Computed values

diffusion Monte Carlo on cohesion (with LDA's fixed nodes) run on B4N4Se3 (P2) finished: atomisation energy per atom calculated with diffusion QMC = 5.64 eV atom⁻¹